Calculated properties

gallium-germanium-tellurium-selenium glass (23 at.% Ga, 28 at.% Ge, 14 at.% Te and 35 at.% Se)
functional: r2SCAN with HSE06's shift
remark: a learned potential made the glass
refractive index at 1550 nm: 3.520

Hf-Mg-La-O glass (cation ratio Hf:Mg:La = 56:30:14)
functional: r2SCAN
remark: a learned potential made the glass
dielectric constant κ (static): 17.8

Zn-Ga-Ge-O glass (cation ratio Zn:Ga:Ge = 65:20:15)
functional: r2SCAN+rVV10
remark: a learned potential made the glass
material density: 5.298 g/cm3
elastic modulus: 91.3 GPa
average cation coordination: 4.30
mean bond length: 1.936 angstrom
energy of formation from the elements: -1.71 eV per atom

In-Sn-Al-O glass (cation ratio In:Sn:Al = 41:36:23)
functional: r2SCAN with HSE06's shift
remark: a learned potential made the glass
refractive index at 633 nm: 2.005

amorphous Hf35Al34Ta31 oxide
functional: r2SCAN with HSE06's shift
remark: a learned potential made the glass
calculated optical band gap (Tauc): 4.89 eV
refractive index at 633 nm: 2.001

amorphous Hf27Ta27La22Te24 oxide
functional: r2SCAN+rVV10
remark: a learned potential made the glass
material density: 7.122 g/cm3
elastic modulus: 74.7 GPa
average cation coordination: 5.80
mean bond length: 2.146 angstrom
energy of formation from the elements: -2.93 eV per atom

gallium-germanium-silicon-tellurium glass (15 at.% Ga, 7 at.% Ge, 9 at.% Si and 69 at.% Te)
functional: a learned potential
mass density ρm: 5.027 g/cm3
atomic density (N): 28.53 atoms/nm³
mean coordination number: 2.743

Si-Mg-O glass (cation ratio Si:Mg = 57:43)
functional: r2SCAN
remark: a learned potential made the glass
dielectric constant κ (static): 6.45

amorphous C40Si37N23 at 2.770 g/cm³
functional: r2SCAN with HSE06's shift
remark: a learned potential made the glass; this method failed a lab check: refractive index
refractive index at 633 nm: 2.604

ZTO glass (Sn:Zn = 62:38)
functional: r2SCAN with HSE06's shift
remark: a learned potential made the glass
refractive index at 633 nm: 2.063

Si₂₅.₂Al₁₄.₂O₃₈.₂N₂₂.₄ glass
functional: a learned potential
mass density ρm: 2.761 g/cm3
atomic density (N): 82.46 atoms/nm³
mean coordination of the cations: 4.088

Sn-Zn-Hf-In-O glass (cation ratio Sn:Zn:Hf:In = 33:29:19:19)
functional: r2SCAN+rVV10
remark: a learned potential made the glass
material density: 7.123 g/cm3
elastic modulus: 118 GPa
average cation coordination: 5.49
mean bond length: 2.078 angstrom
energy of formation from the elements: -2.14 eV per atom

Sn-Zn-Hf-O glass (cation ratio Sn:Zn:Hf = 38:33:29)
functional: r2SCAN+rVV10
remark: a learned potential made the glass
material density: 7.175 g/cm3
elastic modulus: 122 GPa
average cation coordination: 5.51
mean bond length: 2.060 angstrom
energy of formation from the elements: -2.33 eV per atom

Al-Hf-Ti-O glass (cation ratio Al:Hf:Ti = 63:30:7)
functional: r2SCAN
remark: a learned potential made the glass
dielectric constant κ (static): 12.0

Zr-Hf-Ba-O glass (cation ratio Zr:Hf:Ba = 67:17:16)
functional: r2SCAN
remark: a learned potential made the glass
dielectric constant κ (static): 20.5

arsenic-selenium-sulfur glass (27 at.% As, 65 at.% Se and 8 at.% S)
functional: r2SCAN with HSE06's shift
remark: a learned potential made the glass; this method failed a lab check: Tauc gap, between like materials
calculated optical band gap (Tauc): 1.53 eV

amorphous Al54Zr46 oxide
functional: r2SCAN
remark: a learned potential made the glass
dielectric constant κ (static): 16.7

amorphous Si28Sr26Al23Zr23 oxynitride with 44% N
functional: r2SCAN+rVV10
remark: a learned potential made the glass
material density: 4.006 g/cm3
elastic modulus: 104 GPa
average cation coordination: 5.03
mean bond length: 2.149 angstrom
energy of formation from the elements: -2.41 eV per atom

Ta-Bi-Ge-O glass (cation ratio Ta:Bi:Ge = 52:35:13)
functional: r2SCAN+rVV10
remark: a learned potential made the glass
material density: 7.633 g/cm3
elastic modulus: 71.5 GPa
average cation coordination: 5.52
mean bond length: 2.083 angstrom
energy of formation from the elements: -2.41 eV per atom

germanium-arsenic-tellurium-selenium glass (18 at.% Ge, 23 at.% As, 7 at.% Te and 52 at.% Se)
functional: r2SCAN with HSE06's shift
remark: a learned potential made the glass; this method failed a lab check: Tauc gap, between like materials
calculated optical band gap (Tauc): 1.28 eV

amorphous Sn61Ga30Ge9 oxide
functional: r2SCAN+rVV10
remark: a learned potential made the glass
material density: 6.111 g/cm3
elastic modulus: 125 GPa
average cation coordination: 5.45
mean bond length: 2.008 angstrom
energy of formation from the elements: -1.80 eV per atom

Sn-Hf-Ga-W-O glass (cation ratio Sn:Hf:Ga:W = 52:20:14:14)
functional: r2SCAN with HSE06's shift
remark: a learned potential made the glass
calculated optical band gap (Tauc): 3.75 eV
refractive index at 633 nm: 2.017

Hf-Al-Sc-O glass (cation ratio Hf:Al:Sc = 64:22:14)
functional: r2SCAN
remark: a learned potential made the glass
dielectric constant κ (static): 17.5

Al-Ti-Hf-Y-O glass (cation ratio Al:Ti:Hf:Y = 33:30:24:13)
functional: r2SCAN with HSE06's shift
remark: a learned potential made the glass
calculated optical band gap (Tauc): 4.42 eV
refractive index at 633 nm: 2.051